DFT results

unsupported 6-cation-layer ZrO2 (001) slab cleaved from the monoclinic P21/c phase, 2×1 cell, bare, doped with 1 Ba for Zr and 1 O vacancy per 54 Å² cell, dopants in the second cation layer by one-shot HSE06 on r2SCAN+rVV10 orbitals and geometries (remark: not checked against measurements; includes a lasting rearrangement of the host) → solution energy (taking up rock-salt BaO and giving off monoclinic ZrO2) 0.533 eV per Ba